Simulation summary

| Formula | Symmetry | System | Functional | Remark | Result |
|---|---|---|---|---|---|
| amorphous In-Ga-Zn oxide (In:Ga:Zn = 5:1:6) | - | O atom (neighbours Zn at 1.90 Å (which has 4 O), In at 2.13 Å (6 O), In at 2.17 Å (6 O), In at 2.40 Å (6 O)), defect-free, quenched sample 7 | r2SCAN | not checked against measurements; a learned potential made the glass | initial-state O 1s binding-energy shift (relative to its element's mean in the defect-free film) -0.25 eV |
| MgO | Fm-3m | B on Mg's site next to Li on Mg's site, charge -1, spin 1/2, about Cs symmetry | DD-PBE0 on HSE06 geometries | - | net spin on all the B atoms 0.67 electrons; net spin on all the Li atoms 0.00 electrons; net spin on all the Mg atoms 0.04 electrons; net spin on all the O atoms 0.28 electrons |
| reactant complex of the gas-phase protolysis WH2Cp2 + CH3C(O)OH → WH2(CH3C(O)O)Cp + CpH | - | multiplicity: singlet | ωB97M-V//ωB97X-D3(BJ) | not checked against measurements | enthalpy at 298 K relative to the separated reactants -39.3 kJ/mol |
| Mo₅Si₃-on-Mo₅Si₃(110) thermal ALD (Si-terminated starting surface, Mo(CO)₆ pulse then SiH₃CH₃ pulse) | - | doses: 10 Pa for 2 s then 100 Pa for 10 s, with 5 s purges | a mean-field microkinetic model on optB88-vdW//rev-vdW-DF2 (worse than guessing on published processes) | this model missed its lab check; growth from the precursor alone may be false; the model has no sink for the precursor's carbon, so any that stays limits growth; saturation is unsure, as dense layers rebuild the surface; no growth of Mo5Si3, with solid C favoured; that may be false, as this functional puts deposition too far uphill | net Mo growth per cycle (200 °C) 0.00 atoms/nm²; net Si growth per cycle (200 °C) 0.014 atoms/nm²; net Mo growth per cycle (300 °C) 0.00 atoms/nm²; net Si growth per cycle (300 °C) 0.00 atoms/nm²; net Mo growth per cycle (400 °C) 0.00 atoms/nm²; net Si growth per cycle (400 °C) 0.00 atoms/nm² |
| bare Ti(0001) surface | - | ordered monolayer of the thiol C4H10S (R-SH → RS* + ½ H2, R = butyl) | r2SCAN+rVV10 on rev-vdW-DF2 geometries | this kind of calculation missed its lab check; r2SCAN+rVV10's magnetism here may be an artefact; at one density or more, without spin, though the layer may be magnetic | packing density with the lowest energy per molecule (out of 3.85, 4.49 and 5.39) 3.85 molecules/nm² |
| α-arsenic(III) selenide | - | Pd replacing As (PdAs), 4e Wyckoff site, 3 Se neighbours, mean distance 2.42 Å | r2SCAN+rVV10 with HSE06 band edges | - | zero phonon line (hole capture at charge -1) 1.06 eV; relaxation energy (hole capture at charge -1) 0.38 eV; mean phonon energy (hole capture at charge -1) 15 meV; lower bound on the Huang Rhys factor (hole capture at charge -1) 25.8; classical barrier to nonradiative capture (hole capture at charge -1) 0.30 eV; emission width at 300 K (hole capture at charge -1) 0.34 eV |
| clean (111) surface of Cu₂O | - | C atom (in C2H5; bonded to 3 H and C) of reacted ZnEt2 (split into C2H5Zn (on Cu and O) and C2H5O (with O from the slab, with no bond to the surface)), coverage = 0.81/nm2 | HSE06 ΔSCF on r2SCAN+rVV10 geometries | not checked against measurements; another termination may be more stable; the surface is metastable, as it has a lower form; includes a rearrangement of the slab; other products may be lower | core-level C 1s binding-energy shift (relative to C bonded to 3 H and C in gaseous ZnEt2) 0.10 eV |
| unsupported 6-cation-layer Hf₀.₅Zr₀.₅O₂ (001) slab cleaved from the monoclinic P21/c phase | - | Hf–Zr plane-alternated film, 2×1 periodicity, bare, 2 Dy_Hf and 1 V_O per cell of area 53 Å², dopants in the second cation layer on the lower-vacuum-level side of the undoped film | r2SCAN+rVV10 | not checked against measurements | solution energy (taking up bixbyite Dy2O3 and giving off monoclinic HfO2) 0.480 eV per Dy; change on doping in the vacuum-level step (face with the higher vacuum level before doping minus face with the lower vacuum level before doping) -0.61 eV |
| amorphous gallium zinc oxide with an atomic Ga:Zn ratio of 5:1 | - | H atom (neighbours Ga at 1.68 Å (which has 4 O), Ga at 1.81 Å (4 O); nearest O at 2.44 and 2.45 Å) at interstitial H (charge -1; as H on metal; nearest metals Ga at 1.7 Å, Ga at 1.8 Å, Ga at 2.8 Å, Ga at 3.0 Å and Ga at 3.6 Å) | HSE06 on r2SCAN geometries | such values missed their lab check, which had only other elements; a learned potential made the glass; usually not the lowest form at this charge; includes a lasting rearrangement of the glass | quadrupole coupling C_Q of ²H 0.070 MHz; field-gradient asymmetry η 0.16 |
| 5-atom Mn cluster on the bare RuAl(110) surface | - | lowest-lying isomer found, unreacted with the support | PBEsol | the same calculation in r2SCAN+rVV10 missed its lab check | binding energy per atom against isolated adatoms (positive if bound) 0.20 eV; binding energy per atom against free atoms (positive if bound) 4.09 eV; energy to split into adsorbed clusters of 3 and 2 atoms 0.66 eV |
| adlayer of 1,5-cyclooctadiene on the Ir(100) surface | - | 1.86 nm² cell, cod: 1,5-cyclooctadiene | r2SCAN+rVV10//rev-vdW-DF2 | not checked against measurements; at best metastable in rev-vdW-DF2; may be too high, as it was run without spin | mean adsorption energy per adsorbate (negative if bound) (2.1 per nm²) -2.87 eV |
| Ti5Si3 | P63/mcm | dissolved Cd, rich limits set by the pure elements or spontaneous vacancies, ignoring other compounds | PBEsol on r2SCAN geometries | not checked against measurements; this route is in doubt | equilibrium activation energy of diffusion as an interstitial, from its most stable site (Ti-rich) 2.74 eV; equilibrium activation energy of diffusion as an interstitial, from its most stable site (Si-rich) 3.00 eV |
| elementary step SiH₃Cl* → SiH₃* + Cl* on the F-precovered (5.1 per nm²) Si-terminated IrSi(011) surface, axes b < a < c | - | lateral cell area: 1.57 nm² | harmonic transition-state theory on r2SCAN+rVV10//rev-vdW-DF2 | the same calculation in rev-vdW-DF2 missed its lab check on clean surfaces' barriers; it may split as it lands | log10 of the forward rate constant in s⁻¹ (200 °C) -5.7; log10 of the forward rate constant in s⁻¹ (300 °C) -2.6; log10 of the forward rate constant in s⁻¹ (400 °C) -0.4 |
| zinc-blende ZnTe | - | Sb replacing Zn (SbZn), minimum-energy configuration at every charge state | DD-r2SCAN | not checked against measurements | transition level above valence band (+1/0) 1.40 eV; pressure coefficient of the transition level's height above the valence band (+1/0) -33 meV/GPa; pressure coefficient of the transition level's depth below the conduction band (+1/0) 138 meV/GPa |
| reaction Si3H8* → SiH3SiHSiH3* + H* on Si-terminated PtSi(011) (axes b < a < c) precovered with 3.8 CH2CHCH2 per nm² | - | lateral cell area: 1.58 nm² | harmonic transition-state theory on optB88-vdW//rev-vdW-DF2 | the same calculation in rev-vdW-DF2 missed its lab check on clean surfaces' barriers | log10 of the forward rate constant in s⁻¹ (200 °C) -2.4; log10 of the forward rate constant in s⁻¹ (300 °C) -0.1; log10 of the forward rate constant in s⁻¹ (400 °C) 1.6; log10 of the backward rate constant in s⁻¹ (300 °C, per site at unit coverages) -4.8; log10 of the reaction probability per collision from the gas (300 °C, if the layer doesn't block it) -11.3 |
| bilayer of BiTeBr (Te-Bi-Br from the bottom) in AbC BaC stacking | - | stacking written from the bottom layer up, anion sites capitalized | HSE06 on r2SCAN+rVV10 geometries | not checked against measurements | valence band maximum relative to the vacuum above (at 0.24 of the way from Γ to K) -7.005 eV; share of the valence band maximum on layer 1 from the bottom 5 %; share of the valence band maximum on layer 2 from the bottom 95 %; conduction band minimum relative to the vacuum above (at Γ) -5.551 eV; share of the conduction band minimum on layer 1 from the bottom 93 %; share of the conduction band minimum on layer 2 from the bottom 7 % |
| amorphous In-Ga-Zn oxide (In:Ga:Zn = 2:1:3) | - | O atom (bonded to 3 In and 1 Zn; 3.81 Å from the defect) at an O vacancy holding one H (charge +1; as H on metal; the missing O was bonded to 2 In and 2 Zn; nearest metals Zn at 2.0 Å, In at 2.1 Å, In at 2.4 Å, Zn at 2.5 Å and Zn at 3.5 Å) | r2SCAN | such values missed their lab check; a learned potential made the glass | quadrupole coupling C_Q of ¹⁷O 2.22 MHz; field-gradient asymmetry η 0.24 |
| step Rh(acac)(CO)₂* → Rh(CH₃C(O)CHC(CH₂)O)(CO)₂* + H* on the (111) surface of rhodium precovered with 5.1 C₂H₅ species per square nanometre | - | 1.57 nm² cell, acac: acetylacetonate | harmonic transition-state theory on RPBE//rev-vdW-DF2 | the barrier may be too high, as the path starts above the reactants' lowest state; may be too fast, as any rise to the separated fragments isn't counted; the reactant is unbound in this method, so this means little | log10 of the forward rate constant in s⁻¹ (200 °C) -18.9; log10 of the forward rate constant in s⁻¹ (300 °C) -13.5; log10 of the forward rate constant in s⁻¹ (400 °C) -9.6 |
| ZrSiO4 | I41/amd | F on O's site next to La on Zr's site, charge 0, atom: F with 1 Si at 1.65 Å, 1 La at 2.41 Å and 1 Zr at 2.46 Å, part of the defect | r2SCAN | - | Bader charge of F (ground state) -0.87 e |
| the aqueous equilibrium [Hf(H3SiO4)(OH)(H2O)5]²⁺ ⇌ [Hf(H3SiO4)(OH)2(H2O)3]⁺ + H2O + H⁺ | - | ligand, in any protonation state: silicate | r2SCAN-D4/SMD//B3LYP-D4 with no outer waters and a literature proton hydration energy | the same calculation in ωB97M-V/SMD missed its lab check; the method's mean absolute error on like measurements is 4.0 log units | pKa at 25 °C -2.4 |
| IGZO | P2/m | Sn–vacancy complex (SnIn–VIn), Ga and Zn ordered in rows, charge -1, spin 1/2, on the In site with 6 O at a mean 2.19 Å and the In site with 6 O at a mean 2.19 Å, about C1 symmetry, nucleus: In with 6 O at 2.11 to 2.27 Å, 3.98 Å from the atom with the most spin | HSE06 | the isotropic part lacks core polarization | isotropic ¹¹⁵In hyperfine coupling a -3.20 MHz; axial ¹¹⁵In hyperfine coupling b (A∥ = a + 2b) 0.25 MHz |
| galena (lead sulphide) | - | Y replacing Pb (YPb), at the chemical-potential limit giving the lowest formation energy, Δμ(Y) = -4.07 eV, Δμ(Pb) = 0 eV (elemental references) | r2SCAN+rVV10 with HSE06 band edges | not checked against measurements | formation energy with Fermi level at valence band top (charge +1) -0.63 eV; formation energy with Fermi level in mid gap -0.23 eV |
| gas-phase dissociation Se(NH2)(NEt2) → Se(NEt2) + NH2 | - | - | CCSD(T)//ωB97X-D3(BJ) | not checked against measurements | bond dissociation energy at 0 K 2.20 eV |
| amorphous multicomponent oxide with In, Ga and Zn cations in a mole ratio of 1:4:1 | - | O atom (bonded to 1 In and 2 Ga; 3.40 Å from the defect) at an O vacancy (charge 0; the missing O was bonded to 1 In and 2 Ga; nearest metals In at 1.2 Å, Ga at 1.6 Å, Ga at 3.2 Å, Ga at 3.3 Å and Ga at 3.4 Å) | HSE06 on r2SCAN geometries | such values missed their lab check; a learned potential made the glass; includes a lasting rearrangement of the glass; the sign means little, as η is near 1 | quadrupole coupling C_Q of ¹⁷O 4.21 MHz |
| interstitial H near the interface of amorphous Y2O3 on amorphous SiO2 | - | 5.6 Å into the amorphous Y2O3 from interface 2, bonded to 1 O + 1 Y at charge +1, bonded to 4 Y at charge -2, Fermi level at the VBM of amorphous Y2O3, against H2 molecules | HSE06 | one site in one model; the H stays a proton, with its electrons on the stack's own atoms; not checked against measurements | formation energy (charge 0) 1.09 eV |
| the third transition state in the aqueous cleavage of the Hf-N bond of Hf(OH)3-NH2 (a cluster model of the oxidised surface of a nitride of Hf) by H2O2 (keeping its O-O bond) | - | 3 further explicit waters, etchant at 1 mol/L, a path on which the metal first binds the new group; at this point: 2 H transfers | B3LYP-D4/C-PCM | - | Hf-N distance (bond to the leaving group) 2.394 Å; magnitude of the imaginary frequency 1184 cm-1 |
| amorphous multicomponent oxide with In, Ga and Zn cations in a mole ratio of 1:3:2 | - | Zn atom (bonded to 4 O; 2.70 Å from the defect) at interstitial H (charge -1; as a hydroxyl; nearest metals Ga at 2.4 Å, Ga at 2.7 Å, Ga at 2.7 Å, Zn at 2.7 Å and Zn at 2.7 Å) | HSE06 on r2SCAN geometries | such values missed their lab check; a learned potential made the glass; metals trap two of the electrons, and in HSE06 such forms are almost never as stable as charge +1; includes a lasting rearrangement of the glass | quadrupole coupling C_Q of ⁶⁷Zn 18.4 MHz |
| zinc-blende indium(III) phosphide | - | Mo replacing In (MoIn), minimum-energy configuration at every charge state | r2SCAN | - | isotropic principal value of the elastic dipole (positive if it expands the crystal) (charge +1, Fermi level at the valence band top) -3.1 eV |
| H/Si(100)-(2×1) at 1 ML coverage (one H on each dimerized Si) | - | band of the symmetric C-H stretch of CH3 bonded to O (one mode per cell) at the reacting site after the step Si-H* + Hf(MeCp)2Me(OMe) → Si-Hf(MeCp)2(OMe)* + CH4, A_cell = 1.2 nm² | PBEsol | not checked against measurements; the product may have lower forms | infrared intensity (per cell, field normal to the surface) 10 km/mol |
| clean NiSi(010) surface (indexed in Pnma with b as the shortest axis) | - | N atom (bonded to 2 C and Zr, and to Si of the surface; one of 2 alike) of intact adsorbed Zr(NMe2)4, coverage = 0.44/nm2 | PBEsol ΔSCF on r2SCAN+rVV10 geometries | not checked against measurements; the thin slab distorts; the surface is metastable, as it has a lower form; partly dissociated, with a bond stretched by over 18% | core-level N 1s binding-energy shift (relative to N bonded to 2 C and Zr in gaseous Zr(NMe2)4, after adding the adsorbate-free surface's work function) 0.87 eV |
| amorphous phase of La₂O₃ | - | reaction La-O + H2O → La-OH + H-O of one molecule with one La-O bond, one representative bond of length 2.35 Å between the attacked La (bound to 6 O) and the departing O (bound to 4 La, at 92°, 100° and 159° to the bond) | r2SCAN+rVV10 | a learned potential made the glass; the molecule splits at another bond first; the attacked bond doesn't fully break | theoretical gap of the cell at Γ (in the product) 3.79 eV |
| SiH2(NHtBu)2 adsorbed on bare β-Ga2O3(010) | - | coverage 0.49 per nm², reacted: split into SiC4H11N (on Ga and O) and C4H11N (unbound), 1 Si-H and 1 Si-N bonds opened and 1 N-H bond formed | HSE06-D3//r2SCAN+rVV10 | not checked against measurements; the surface is metastable, as it has a lower form; other products may be lower | reactive adsorption energy from the gas (negative if exothermic) -3.81 eV |